DFT results

## GaMo4Te4Se4 (F-43m)
r2SCAN+rVV10 results
density: 6.99 g/cm³
energy above competing phases: -19 meV/atom
cohesive energy: 4.23 eV/atom

## SrAlSiH (P3m1)
r2SCAN results
density: 3.12 g/cm³
energy above competing phases: -54 meV/atom
cohesive energy: 3.62 eV/atom

## Cd4ZnTe5 (I-4)
r2SCAN+rVV10 results
density: 5.77 g/cm³
energy above competing phases: 3 meV/atom
cohesive energy: 2.47 eV/atom

## CsLi2PSe4 (I-42m)
r2SCAN+rVV10 results
density: 3.77 g/cm³
energy above competing phases: 45 meV/atom
cohesive energy: 3.23 eV/atom